Relaxed structures from a DFT study of the reaction C(CH3)3* → H* + CH2C(CH3)2(g) (β-hydride elimination; the group's β H atom goes to a surface P atom that is bonded to its site) at two bonded surface atoms (In-C(CH3)3 and bare P) on otherwise clean InP(110)

They can include metastable forms and reference structures, such as a clean host or a free molecule. Learned potentials proposed many of the starting structures, and made any amorphous part.

A slab (C4H21In30P30, net moment 1 μB), relaxed in r2SCAN+rVV10 with the first 24 atoms held:
85
Lattice="12.4857 0 0 0 11.7716 0 0 0 27.5" pbc="T T F"
H 0 1.01 6
H 4.162 1.01 6
H 8.324 1.01 6
H 0 6.896 6
H 4.162 6.896 6
H 8.324 6.896 6
H 2.081 3.589 6.261
H 6.243 3.589 6.261
H 10.405 3.589 6.261
H 2.081 9.475 6.261
H 6.243 9.475 6.261
H 10.405 9.475 6.261
In 0 0 7.429
In 4.162 0 7.429
In 8.324 0 7.429
P 2.081 4.414 7.429
P 6.243 4.414 7.429
P 10.405 4.414 7.429
In 0 5.886 7.429
In 4.162 5.886 7.429
In 8.324 5.886 7.429
P 2.081 10.3 7.429
P 6.243 10.3 7.429
P 10.405 10.3 7.429
P 0.001 1.39 9.531
P 4.163 1.391 9.53
P 8.322 1.39 9.532
In 2.083 2.867 9.476
In 6.242 2.87 9.482
In 10.405 2.866 9.481
P 0.001 7.283 9.528
P 4.162 7.266 9.549
P 8.321 7.279 9.529
In 2.089 8.748 9.477
In 6.236 8.747 9.478
In 10.402 8.748 9.475
P 2.084 4.324 11.575
P 6.245 4.323 11.587
P 10.409 4.323 11.584
In 0.004 5.805 11.579
In 4.166 5.806 11.63
In 8.325 5.803 11.582
P 2.084 10.176 11.599
P 6.238 10.167 11.604
P 10.398 10.174 11.595
In 4.166 11.659 11.563
In 8.316 11.659 11.568
In 12.48 11.652 11.562
P 4.167 1.411 13.617
P 8.321 1.417 13.62
P 12.479 1.391 13.621
In 2.077 2.861 13.69
In 6.235 2.894 13.732
In 10.405 2.871 13.718
P 0.011 7.276 13.683
P 8.32 7.279 13.68
P 4.16 7.231 13.762
In 2.107 8.744 13.759
In 6.226 8.741 13.773
In 10.409 8.746 13.755
In 8.306 5.37 15.321
In 12.468 5.352 15.307
In 0.008 11.299 15.298
In 4.185 11.322 15.293
In 8.364 11.321 15.285
In 4.107 5.412 15.564
P 2.018 4.041 15.935
P 6.279 10.109 15.949
P 6.245 4.112 15.973
P 10.386 4.123 15.96
P 2.103 10.088 15.954
P 10.419 10.056 15.966
H 4.482 8.249 17.157
H 2.088 7.492 17.357
H 5.805 7.15 17.606
C 4.809 7.503 17.883
C 3.822 6.397 18.043
H 1.721 5.946 18.183
C 2.39 6.806 18.154
H 3.584 4.354 18.685
H 5.269 4.917 18.664
H 4.919 8.036 18.841
C 4.237 5.212 18.852
H 2.258 7.361 19.096
H 4.154 5.475 19.919

A slab (H13In30P30, net moment 1 μB), relaxed in r2SCAN+rVV10 with the first 24 atoms held:
73
Lattice="12.4857 0 0 0 11.7716 0 0 0 27.5" pbc="T T F"
H 0 1.01 6
H 4.162 1.01 6
H 8.324 1.01 6
H 0 6.896 6
H 4.162 6.896 6
H 8.324 6.896 6
H 2.081 3.589 6.261
H 6.243 3.589 6.261
H 10.405 3.589 6.261
H 2.081 9.475 6.261
H 6.243 9.475 6.261
H 10.405 9.475 6.261
In 0 0 7.429
In 4.162 0 7.429
In 8.324 0 7.429
P 2.081 4.414 7.429
P 6.243 4.414 7.429
P 10.405 4.414 7.429
In 0 5.886 7.429
In 4.162 5.886 7.429
In 8.324 5.886 7.429
P 2.081 10.3 7.429
P 6.243 10.3 7.429
P 10.405 10.3 7.429
P 0.001 1.386 9.537
P 4.16 1.385 9.538
P 8.323 1.405 9.522
In 2.08 2.86 9.462
In 6.238 2.867 9.481
In 10.41 2.868 9.482
P 0.001 7.263 9.545
P 4.161 7.28 9.531
P 8.326 7.27 9.538
In 2.071 8.749 9.481
In 6.249 8.748 9.475
In 10.411 8.743 9.473
P 2.077 4.305 11.563
P 6.242 4.299 11.604
P 10.405 4.305 11.597
In 4.162 5.784 11.572
In 8.325 5.786 11.591
In 12.475 5.794 11.625
P 2.078 10.176 11.608
P 6.262 10.203 11.576
P 10.391 10.204 11.57
In 4.162 11.654 11.577
In 8.329 11.703 11.572
In 12.483 11.666 11.584
In 2.093 2.795 13.645
P 4.18 7.318 13.633
P 4.185 1.359 13.678
P 8.37 1.407 13.663
P 12.477 1.378 13.682
In 6.266 2.838 13.738
P 8.328 7.262 13.684
P 12.436 7.252 13.705
In 6.27 8.771 13.718
In 10.408 8.767 13.706
In 10.447 2.936 13.78
In 2.025 8.724 13.761
H 1.806 5.451 14.44
In 4.379 5.459 15.297
In 4.165 11.223 15.324
In 12.48 11.244 15.334
In 8.333 11.281 15.313
In 8.34 5.368 15.354
P 2.028 4.557 15.529
P 6.285 4.083 16.007
P 10.362 4.1 16.042
In 12.157 5.93 15.958
P 2.077 10.008 15.986
P 6.264 10.015 15.963
P 10.394 10.008 15.961
